First-principles data

BaY$_2$Hf$_4$Se$_{12}$ (barium yttrium hafnium selenide) (C2/m) by r2SCAN meta-GGA -> bulk modulus K 26 GPa
B1 C16 Cr1 Ga15 V47 (Pm) by r2SCAN meta-GGA -> bulk modulus K 194 GPa